Simulation summary

Crystal & Case & Theory & Remark & Result \\
\hline
a shorted capacitor of polar (Pca21) Hf0.5Zr0.5O2 (001) between Si-ended CoSi2(001) electrodes & 8 cation planes thick, ordered alloy, fluorite-type CoSi2 strained to fit the film, abrupt single-domain model, polarization counted from cubic fluorite, with 1/2 O removed and 1/2 N added for each outermost cation at its top interface, polarized away from the top interface & r²SCAN+rVV10 & not checked against measurements; the electrode is strained by up to 5.1% & zero-field Pz of the mid-film structure (cubic fluorite reference) 55.4 μC/cm²; electric displacement field at the center of the film 55.4 μC/cm²; out-of-plane lattice strain in the center of the film relative to bulk under the same in-plane strain 0.0 % \\
SrMoO3(001)/BaTiO3(001)/SrRuO3(001) stack, listed top to bottom, with both electrodes SrO-terminated and tetragonal P4mm BaTiO3, short-circuited & 17 cation planes thick, ending in TiO2, cubic perovskite SrRuO3 and cubic perovskite SrMoO3 strained to fit the film, abrupt single-domain model, polarized away from the top interface & r²SCAN+rVV10 & not checked against measurements; a band edge is near the Fermi level in r2SCAN+rVV10, so carriers may spill into the film & zero-field polarization along the film normal for the mid-film geometry 31.8 μC/cm² \\
FE Hf0.5Zr0.5O2(111) (Pca2_1) between (111)-oriented rhodium plates with no voltage across them & 6 cation planes thick, ordered alloy, fcc Rh strained to fit the film, abrupt single-domain model, polarization counted from cubic fluorite, with 1 O removed for each outermost cation at its top interface, polarized toward the top interface & r²SCAN+rVV10 & not checked against measurements & zero-field Pz of the mid-film structure (cubic fluorite reference) 25.0 μC/cm²; electric displacement field at the center of the film 23.2 μC/cm²; out-of-plane lattice strain in the center of the film relative to bulk under the same in-plane strain 0.3 %; bulk-averaged out-of-plane polar cation–anion offset Δz_bulk 0.17 angstrom \\
ZrO2(100) thin-film capacitor (tetragonal P42/nmc phase, Rh(110) electrodes, short-circuited) & d = 8 cation planes, strain-clamped to the polar phase, pseudocubic (pc) setting, in-plane 4-fold axis along the polar phase's long axis, fcc Rh coherently strained to it, sharp single-domain model & r²SCAN+rVV10 & not checked against measurements & zero-field Pz of the mid-film structure (cubic fluorite reference) 0.2 μC/cm²; electric displacement field at the center of the film 0.2 μC/cm²; out-of-plane lattice strain in the center of the film relative to bulk under the same in-plane strain 0.2 % \\
a shorted capacitor of tetragonal (P4mm) PbZr0.5Ti0.5O3 (001) between Rh-ended RhAl(001) electrodes & 17 cation planes thick, ending in PbO, ordered alloy, CsCl-type RhAl strained to fit the film, abrupt single-domain model & r²SCAN+rVV10 & not checked against measurements; the electrode is strained by up to 5.2% & zero-field polarization along the film normal for the mid-film geometry 82.4 μC/cm²; electric displacement field at the center of the film 81.7 μC/cm²; out-of-plane lattice strain in the center of the film relative to bulk under the same in-plane strain -0.1 % \\
short-circuited Au/KNbO3/Au heterostructure (tetragonal P4mm film, all layers (001)-oriented) & 16-cation-layer film, bottom/top termination NbO2/KO, fcc-Au strained to the film lattice, abrupt monodomain model, upward polarization obtained by spontaneous switching of the downward state & r²SCAN+rVV10 & not checked against measurements; a band edge is near the Fermi level in r2SCAN+rVV10, so carriers may spill into the film & zero-field polarization along the film normal for the mid-film geometry 45.4 μC/cm² \\
short-circuited capacitor of tetragonal P4mm PbZr0.5Ti0.5O3(001) with Co-terminated CoAl(001) electrodes & 17 cation planes thick, ending in (Zr,Ti)O2, ordered alloy, CsCl-type CoAl strained to fit the film, abrupt single-domain model & r²SCAN+rVV10 & not checked against measurements; a band edge is near the Fermi level in r2SCAN+rVV10, so carriers may spill into the film & zero-field polarization along the film normal for the mid-film geometry 75.8 μC/cm² \\